Simulation summary

- TaS2 (R-3m), sheet, 4 layers: PBE+D3(BJ) mean distance to the closest neighbouring atom 2.467 Å, thickness t measured between outermost atomic centres 20.77 Å, mean layer spacing 5.890 Å
- Na3Cl2I (P-3m1), (11-20) surface, 8.5 Å film: DFT-PBE mean distance to the closest neighbouring atom 2.793 Å, slab thickness between the outermost nuclei 7.294 Å, smallest interatomic separation 2.707 Å